Computed values

BeSnP2 (I-42d) was studied in DFT-r2SCAN, where its field gradient Vzz (P) equals -8.13 ×10²¹ V/m² and its field gradient's asymmetry (P) equals 0.48.